{"compound": "aqueous equilibrium [MoO3(OH)]⁻ + C2H5NO2 ⇌ [MoO3(C2H4NO2)(H2O)]⁻", "system": "ligand, in any protonation state: glycinate", "method": "ωB97M-V/SMD//B3LYP-D4 with 12 explicit outer waters plus a DLPNO-CCSD(T) correction found without them", "remark": "not checked against measurements, and ωB97M-V/SMD's mean absolute error on binding constants is 1.8 log units", "log10 of the equilibrium constant at 25 °C": 2.7}